[GGA-PBEsol] MgZn6S6Se (R3m, no. 160), +2% (0001) biaxial strain, out-of-plane dimension fixed: electron effective mass = 0.16 m0
[r²SCAN] VCrB2 (Pm, no. 6): density of states within about 0.4 eV of the Fermi energy = 0.498 states/eV per atom, relative energy E_rel (reference: C2/m ordering) = -8.017 meV/atom